Simulation summary

ωB97X-D3(BJ) gives gaseous ZrOI2⁻ (doublet, anion of: diiodooxozirconium) a Hirshfeld charge on Zr of 0.26 e, a Hirshfeld charge on O of -0.54 e, a Hirshfeld charge on each I atom of -0.36 e, a net Hirshfeld spin population at the Zr site of 0.94, a net Hirshfeld spin population at the O site of 0.00 and a spin population (Hirshfeld) of each iodine atom of 0.03.
r²SCAN-D4//ωB97X-D3(BJ) predicts that the gas-phase dissociative ionization e⁻ + ReO3Cl → ReO2Cl + O⁺ + 2 e⁻ (remark: not checked against measurements) has a thermodynamic threshold energy at 0 K of 20.09 eV.
rev-vdW-DF2 predicts that N2H4 adsorbed on the Cu(111) surface (remark: this method missed its lab check) has an adsorbate binding energy (negative = attractive) of -0.80 eV and a formation energy (reference species: NH3(g), H2(g)) of 1.09 eV.
PBEsol predicts that an ordered alloy with In on 1 of 8 Al sites in aluminum nitride (AlN) [P6_3mc, No. 186] (wurtzite structure, neutral Al7InN8 cell of symmetry P3m1, in tension along [0001], other stresses relaxed) (remark: not checked against measurements; earlier instabilities weren't tested) has an ideal strength in tension (first peak of the true stress vs. strain curve) of 35.7 GPa, an engineering strain corresponding to the ideal tensile strength of 13.9 % and a Δσ_ideal/σ_ideal(pure host) of -13.2 %.
LC-ωPBE-D3(BJ)/SMD//B3LYP-D4 with no outer waters predicts that the aqueous conversion of [CoCl(OH)(H2O)3] (trigonal bipyramidal, quartet) to [CoCl(OH)(H2O)4] (octahedral, quartet) (balanced by liquid water) (remark: not checked against measurements) has a standard Gibbs free energy change at 25 °C of 13.9 kJ/mol.
r²SCAN-D4/SMD//B3LYP-D4 predicts that the aqueous cleavage of the Si-P bond of SiH2(OH)-PH2 (a cluster model of phosphorus-doped silicon) by water (3 further explicit waters, in pure water, associative path) (remark: this method missed its lab check) has a largest free energy barrier at 25 °C measured from the reactants or any preceding minimum of 82.8 kJ/mol and a log10 of the per-bond transition state theory rate in s⁻¹ at 25 °C in pure H2O of -1.7.
rev-vdW-DF2 gives the H-transfer step from adsorbed CHCCHCHCCH to the Ru(10-11) surface, CHCCHCHCCH* → CHCCHCHCC* + H* a stretched C-H bond length in the TS geometry (bond breaking) of 1.54 angstrom, an abs(ν_imag) at the TS, rigid slab of 874 cm^-1, a net QTAIM charge on the adsorbate in the transition state of -1.33 e and a ΔZPE‡ (forward) of -0.14 eV.
r²SCAN+rVV10 gives AlMe3 adsorbed on hydroxylated rutile SnO2(110), with 4.7 terminal OH and 4.7 bridging OH per nm² (coverage 0.78 per nm², intact) (remark: not checked against measurements; depends on the slab's thickness; counts from the monomer, though the vapour can be largely dimers; at best metastable, as a reacted form is lower in r2SCAN+rVV10) an electronic adsorption energy ΔE_ads, exothermic negative of -1.31 eV.
r2SCAN predicts that an O atom (bonded to 4 Zn; 3.92 Å from the defect) at interstitial H (charge -1; as a hydroxyl; nearest metals Zn at 2.5 Å, In at 2.6 Å, Zn at 2.6 Å, Zn at 2.9 Å and Zn at 3.0 Å) in non-crystalline In–Ga–Zn oxide with [In]:[Ga]:[Zn] = 1:1:2 (remark: not checked against measurements; a learned potential made the glass; it may ionize in a larger cell; metals trap two of the electrons, and in HSE06 such forms are almost never as stable as charge +1; includes a lasting rearrangement of the glass; without the cell's charged background, about 0.2 eV higher per unit of positive charge; with the core hole its sign may differ) has an initial-state O 1s core-level shift (CLS) from the mean O binding energy in the defect-free film of -0.01 eV and an initial-state O 1s core-level binding energy shift relative to the same atom in the defect-free structure of 0.17 eV.
rev-vdW-DF2 gives the elementary step CH3CH* + * → CH3C* + H* on NiSi2(111) with Si termination a stretched C-H bond length in the TS geometry (bond breaking) of 1.86 angstrom, an abs(ν_imag) at the TS, rigid slab of 819 cm^-1, a net QTAIM charge on the adsorbate in the transition state of -1.32 e and a ΔZPE‡ (forward) of -0.16 eV.
PBEsol (partly with r²SCAN force constants) + T-matrix and Boltzmann transport predicts that Se on Si's site in diamond cubic Si [Fd-3m] (charge +2, no free-carrier scattering, 1e20 defects/cm³) (remark: the same calculation in r2SCAN missed its lab check on dopants that give free carriers; from a small supercell, whose images affect the defect strongly) has a phonon thermal conductivity degradation (T = 300 K) of 43 % and an additional thermal resistivity at 300 K of 5.7 m K/kW.
DD-r²SCAN gives Cr on the Ga site in beta-gallium oxide (on the Ga site with 4 O neighbours at a mean 1.84 Å, net spin 1 μB at charge +2 and 2 μB at charge +1, in a metastable form at charge +1) (remark: such barriers missed their lab check, and real ones can be far lower) a classical barrier for electron capture at charge state +2 (configuration-coordinate diagram) of 1.56 eV and a Marcus barrier for electron capture in charge state +2 of 1.75 eV.
HSE06 predicts that LiLaBi2 [P4/nmm, No. 129] (r2SCAN structure) (remark: without dispersion, so weakly bound layers or chains may lie too far apart) has a ballistic-limit conductance per cross-sectional area, current crossing the (001) plane of 0.0826 ×10¹⁵ S/m², a ballistic-limit conductance per cross-sectional area, current crossing the (100) plane of 0.315 ×10¹⁵ S/m², a ballistic-limit conductance per cross-sectional area, current crossing the (110) plane of 0.277 ×10¹⁵ S/m², a ballistic-limit conductance per cross-sectional area, current crossing the (101) plane of 0.294 ×10¹⁵ S/m² and a ballistic-limit conductance per cross-sectional area, current crossing the (111) plane of 0.267 ×10¹⁵ S/m².
r²SCAN+rVV10 gives W(CO)6 adsorbed on a full inhibitor layer of aniline (bound by aniline + OH* → C6H6N* + H2O; 4.5 per nm²) on amorphous Al2O3 with 7.2 OH per nm² (1.11 nm² cell) (remark: not checked against measurements; one patch of a glass that a learned potential made; the slab has a lower form) a ΔE_ads for the molecularly adsorbed state (negative = stable) of -0.35 eV.
r2SCAN predicts that 3C-SiC:Te (F-43m, [Te] = 1.8×10²¹ cm⁻³, 3.7% of Si sites) (periodic array of neutral dopants, at the undoped r2SCAN lattice, site symmetry -43m, no spin-orbit coupling) (remark: not checked against measurements) has a calculated undoped host band gap of 1.720 eV.
ωB97X-D3(BJ) gives gaseous Ti(C5Me5) (name: (pentamethylcyclopentadienyl)titanium) (remark: a ground state's spin is unsure) a zero-point energy of 6.056 eV.